DFT results

DFT (r2SCAN) predicts that Cr4MgGa [P4/nmm, #129] (remark: not the ground state; doubtful: the cells may be in different spin or electronic states, so their differences needn't come from the stated change) has a volume of 13.9 Å3/atom.

TM predicts that BaAgLiSe2 [Cmme, #67] has a volume of 24.3 Å3/atom.